Sc5Al2 in R-3m by r2SCAN meta-GGA → interband ε2 (3 eV) 11, interband ε2 (5 eV) 6.5
Ni5Pt in P-62m by r2SCAN meta-GGA → resistivity times mean free path along worst axis 7.34 ×10⁻¹⁶ Ω m², spin polarisation of current 43 %